DFT results

We ran HSE06 hybrid DFT on B on Ga's site next to a vacancy of As in zinc-blende GaAs (space group F-43m) (charge 0, spin 1/2, about Cs symmetry, nucleus: As with 4 Ga at 2.45 to 2.46 Å, 5.87 Å from the atom with the most spin) (remark: this charge is never the stable one) and found that its CQ(⁷⁵As) is 9.18 MHz, its asymmetry parameter of the electric-field-gradient (EFG) tensor is 0.10, its Voronoi spin population of the atom is 0.020 electrons, its s-projected spin magnetization within the atom's PAW sphere is 0.003 electrons and its integrated p spin density inside the atomic PAW sphere is 0.009 electrons.